compound	space group	case	functional	average DOS within approximately ±0.4 eV of the Fermi level [states/eV per atom]
HfCuAl2	P4/mmm, #123	v_Cu^{0}, 32-atom cell	PBEsol	0.399
MgScPt	Pnma, #62	v_Pt^{0}, 24-atom cell	r2SCAN-L	0.722
Zr3Zn3N	Fd-3m, #227	Si_Zn (12-fold site), 1 in 12	HISS	0.460
Ca2Pd3AuGa4	P-4m2	neutral Au-on-Ca antisite, 30-atom cell	PBEsol	0.466
Ba3ScPb2O9	P-3m1	Sb substituting for Pb, 1 in 4	MS0	0.551
ZrTa2Ir9	P4/mmm, #123	v_Ir^{0} (site 3 of 4), 24-atom cell	HSE06	0.403
YRuGa	P-6m2	neutral Ru vacancy, 36-atom cell	PBEsol	0.735
ZrPt2Se4Te2	P3m1, #156	Zr_Pt^{0} (next to 3 Se and 3 Te), 36-atom cell	vdW-DF3-opt2	0.272